interstitial F at the Σ5 (210)[001] symmetric tilt grain boundary in L12 Al3Sc, 0.89 solute atoms per nm² by r2SCAN (remark: not checked against measurements) => segregation energy at the most favourable site relative to the corresponding bulk Al₃Sc site, negative if bound -1.07 eV
Cl_O defect in a-In-Ga-O (In/Ga = 3/1), at an O site originally bonded to Ga at 1.97 Å, In at 2.12 Å, In at 2.19 Å, In at 2.32 Å by HSE06 (remark: a learned potential made the glass; not checked against measurements; one site in one model) => energy change on filling the oxygen vacancy from ½Cl₂ (charge +2 before and +1 after, Fermi level at the conduction band edge, negative if favourable) -0.43 eV
the gas-phase reaction HF + SiCl(OSiH3)3 → HCl + SiF(OSiH3)3, second reactant: a molecular model of a chloride; surface modeled: silica by ωB97X-D3(BJ) => molar reaction entropy ΔrS at T = 298 K and p = 1 bar -16.2 J/(mol K), ZPE correction to ΔH_rxn -2.4 kJ/mol
the gas-phase dissociative electron attachment e⁻ + SiHI2 → SiHI + I⁻ by CCSD(T)//ωB97X-D3(BJ) (remark: not checked against measurements) => thermochemical threshold Eth(0 K) -1.13 eV
zinc-blende SiC, Be_{Si}, charge -2, no free-carrier scattering by HSE06 (partly with r2SCAN force constants) + T-matrix and Boltzmann transport (remark: the same calculation in r2SCAN missed its lab check on dopants that give free carriers; the defect's scattering is probably a little low; the change in the bonds probably reaches beyond the atoms calculated) => critical defect concentration for a 10% drop in κL at 300 K 2.9e+19 cm⁻³, critical defect concentration for a 50% drop in κL at 300 K 5.2e+20 cm⁻³
acidic hydrolysis of Ge(OH)₃-OSiH₃ (model cluster for the oxide of SiGe) at its Ge–O bond using H₃O⁺ in aqueous medium, 3 further explicit waters, etchant at 1 mol/L, associative path by DLPNO-CCSD(T)/CBS//B3LYP-D4 plus ωB97M-V/SMD solvation (remark: this method missed its lab check; the change with temperature is unreliable; probably too high, as the hydronium must stay beside the bond) => log10 of the Eyring rate constant per bond (s⁻¹) at 80 °C and 1 M etchant 0.9, log10 of the Eyring rate constant per bond (s⁻¹) at 160 °C and 1 M etchant 1.2
wurtzite AlN with Mg on 8.33% of the cation sites and Ti on 8.33% of the cation sites, stress-free, one quasi-random Al40Mg4Ti4N48 cell by PBEsol => piezoelectrically stiffened longitudinal sound velocity along the c axis 9.87 km/s
a-Ga-Zn-O (cation ratio Ga:Zn = 1:5), O atom (neighbours Zn at 1.98 Å (which has 5 O), Zn at 2.00 Å (4 O), Zn at 2.01 Å (4 O), Zn at 2.01 Å (4 O); 2.49 Å from the defect) at interstitial H (charge 0; as H on metal; nearest metals Zn at 1.8 Å, Zn at 1.8 Å, Zn at 2.7 Å, Zn at 2.9 Å and Zn at 2.9 Å) by HSE06 on r2SCAN geometries (remark: a learned potential made the glass; this form is never the stable one in HSE06) => s contribution to the local spin moment in the PAW sphere 0.004 electrons, on-site p spin magnetisation within the PAW radius 0.119 electrons
m-HfO₂, W_{Hf}, charge +2, no free-carrier scattering, 1e20 defects/cm³, averaged over directions by r2SCAN + T-matrix and Boltzmann transport (remark: this method missed its lab check on dopants that give free carriers; the defect's scattering is probably a little low; the change in the bonds probably reaches beyond the atoms calculated; the host's anharmonic force constants fit less well than usual) => LTC at 300 K with the defect modelled solely by changes in interatomic force constants 12.0 W/m-K
free pair of neutral boron and copper atoms, lowest electronic state found, the interaction energy over the bare nuclei's repulsion by scalar-relativistic r2SCAN (remark: not checked against measurements) => screening function at an interatomic distance of 0.8 Å 0.0201, screening function at an interatomic distance of 0.9 Å 0.0133, screening function at an interatomic distance of 1 Å 0.00873, screening function at an interatomic distance of 1.1 Å 0.00551, screening function at an interatomic distance of 1.2 Å 0.00314, screening function at an interatomic distance of 1.3 Å 0.00138
gas-phase reaction CoCp(CO)2 + SiCl(OSiH3)3 → CoCl(CO)2 + Si(OSiH3)3(cyclo[CHCHCHCHCH]), second reactant: a molecular model of a chloride; surface modeled: silica by PW6B95-D3(BJ)//ωB97X-D3(BJ) (remark: not checked against measurements) => ΔH‡(298 K) relative to separated reactants on the singlet surface 161.7 kJ/mol
W:Hf₀.₅Zr₀.₅O₂, tetragonal P42/nmc, 12.5% cation-site substitution with 6.25% cation-site vacancies as charge compensation, stress-free, one quasi-random Zr14Hf12W4O64 cell by r2SCAN+rVV10 (remark: the tetragonal cell is distorted, and is tetragonal only on average) => ρ 8.050 g/cm³, effective phonon frequency of the polar modes 250 cm^-1